compound, case, functional, remark, thermochemical threshold energy at 0 K [eV]
gas-phase dissociative ionization e⁻ + Al(hfac) → Al + hfac⁺ (rearranged) + 2 e⁻, hfac: hexafluoroacetylacetonato, B2GP-PLYP-D3(BJ)//ωB97X-D3(BJ), not checked against measurements, 15.39
OH⁻ formation from MoCl₂(OH) by gas-phase DEA with loss of neutral MoCl₂, -, r2SCAN-D4//ωB97X-D3(BJ), not checked against measurements, 2.66
reaction SbF₃(g) + e⁻ → SbF₂⁺(g) + F(g) + 2e⁻, -, r2SCAN-D4//ωB97X-D3(BJ), not checked against measurements, 13.68
the gas-phase dissociative electron attachment e⁻ + SiF3(OPh) → SiF3 + OPh⁻, -, PBE0-D3(BJ)//ωB97X-D3(BJ), not checked against measurements, 2.17
gas-phase dissociative ionization e⁻ + Rh(EtCp)(CO) → Rh(EtCp) + CO⁺ + 2 e⁻, -, ωB97M-V//ωB97X-D3(BJ), not checked against measurements; a ground state's spin is unsure, 16.00
the gas-phase dissociative ionization e⁻ + Nb(NtBu)H3 → NbH3⁺ + NtBu + 2 e⁻, -, r2SCAN-D4//ωB97X-D3(BJ), not checked against measurements, 13.97
gas-phase DEA reaction IrCl₂ + e⁻ → IrCl + Cl⁻, -, PBE0-D3(BJ)//ωB97X-D3(BJ), not checked against measurements, 0.50
capture of a free electron by vapor-phase TiCl₄(PH₃) with dissociation to TiCl₄⁻ + PH₃, -, ωB97M-V//ωB97X-D3(BJ), not checked against measurements; far from the other functionals, -2.99
capture of a free electron by vapor-phase CF₃CH₂OCF₂CHF₂ with dissociation to CHF₂CF₂OCH₂⁻ + CF₃, "parent molecule: 1,1,2,2-tetrafluoroethyl 2,2,2-trifluoroethyl ether", PBE0-D3(BJ)//ωB97X-D3(BJ), not checked against measurements, 2.98
reaction WF₃Cl₂(g) + e⁻ → WF₂Cl₂⁺(g) + F(g) + 2e⁻, -, B2GP-PLYP-D3(BJ)//ωB97X-D3(BJ), not checked against measurements, 12.96
the gas-phase dissociative ionization e⁻ + GaCl3(SMe2) → GaCl2(SMe2)⁺ + Cl + 2 e⁻, -, ωB97M-V//ωB97X-D3(BJ), not checked against measurements, 10.87
H-loss channel forming AsH(NH₂)⁻ in DEA to gaseous AsH₂(NH₂), -, B2GP-PLYP-D3(BJ)//ωB97X-D3(BJ), not checked against measurements, 2.09
gas-phase dissociative ionization e⁻ + BHMeCl → BMeCl + H⁺ + 2 e⁻, -, CCSD(T)//ωB97X-D3(BJ), not checked against measurements, 18.04
formation of the AlH⁺/SH⁻ ion pair in electron collisions with free AlH(SH) molecules, -, B2GP-PLYP-D3(BJ)//ωB97X-D3(BJ), not checked against measurements, 8.57
the gas-phase dissociative ionization e⁻ + VH2 → VH⁺ + H + 2 e⁻, -, PBE0-D3(BJ)//ωB97X-D3(BJ), not checked against measurements, 9.45
the gas-phase dissociative ionization e⁻ + MgH(tBu) → Mg(tBu) + H⁺ + 2 e⁻, -, PBE0-D3(BJ)//ωB97X-D3(BJ), not checked against measurements, 16.28